Simulation summary

Compound & Symmetry & System & Method & Remark & Result \\
\hline
Li$_8$TiS$_6$ & P6$_3$cm, #185 & - & a photodiode's simulation (drift-diffusion, with HSE06's gap and AMSET on r²SCAN's bands) & - & photodiode 3 dB bandwidth 0.31 GHz; bandwidth × quantum efficiency 0.31 GHz; photodiode saturation current density 13.4 A/cm²; quantum efficiency under 193 nm illumination 100 % \\
LaGaTe2 & P21/m & - & a photodiode's simulation (drift-diffusion, with HSE06's gap and carriers and r²SCAN+rVV10's spectrum) & for evenly absorbed light, since the calculation absorbs none & photodiode 3 dB bandwidth 16.49 GHz; photodiode saturation current density 13594.7 A/cm² \\
MgHgTe2 & I-42d & wavelength: 355, thickness: 2000, diameter: 80, bias: 5, gap: HSE06, bands: semilocal & a photodiode's simulation (drift-diffusion, with HSE06's gap and AMSET on r²SCAN's bands) & - & photodiode 3 dB bandwidth 7.10 GHz; quantum efficiency under 355 nm illumination 100 %; bandwidth × quantum efficiency 7.10 GHz; photodiode saturation current density 517.5 A/cm² \\
ZnGa$_2$TeS$_3$ & P2/m, #10 & - & a photodiode's simulation (drift-diffusion, with HSE06's gap and carriers and r²SCAN+rVV10's spectrum) & - & photodiode 3 dB bandwidth 2.79 GHz; bandwidth × quantum efficiency 0.05 GHz; photodiode saturation current density 601.7 A/cm²; quantum efficiency under 980 nm illumination 2 % \\
MgCd$_2$Se$_3$ & Imm2, #44 & - & a photodiode's simulation (drift-diffusion, with HSE06's gap and AMSET on r²SCAN's bands) & - & photodiode 3 dB bandwidth 25.67 GHz; bandwidth × quantum efficiency 24.33 GHz; photodiode saturation current density 4771.8 A/cm²; quantum efficiency under 470 nm illumination 95 % \\
InSe$_2$ & C2/m, #12 & - & a photodiode's simulation (drift-diffusion, with HSE06's gap and carriers and r²SCAN+rVV10's spectrum) & - & photodiode 3 dB bandwidth 15.06 GHz; bandwidth × quantum efficiency 1.20 GHz; photodiode saturation current density 4498.0 A/cm²; quantum efficiency under 850 nm illumination 8 % \\
grossite (calcium dialuminate) & - & wavelength: 193, thickness: 2000, diameter: 80, bias: 5, gap: HSE06, bands: semilocal, hole mobility: 1.5 & a photodiode's simulation (drift-diffusion from r²SCAN and HSE06, with an input set by hand) & with an input set by hand & photodiode 3 dB bandwidth 1.63 GHz; quantum efficiency under 193 nm illumination 95 %; bandwidth × quantum efficiency 1.55 GHz; photodiode saturation current density 185.3 A/cm² \\
PdTeI2 & P-1 & wavelength: 850, thickness: 800, diameter: 10, bias: 2.8, gap: HSE06, bands: hse06, hole mobility: 4.9 & a photodiode's simulation (drift-diffusion from r²SCAN+rVV10 and HSE06, with an input set by hand) & with an input set by hand & photodiode 3 dB bandwidth 7.80 GHz; quantum efficiency under 850 nm illumination 100 %; bandwidth × quantum efficiency 7.80 GHz; photodiode saturation current density 2857.4 A/cm² \\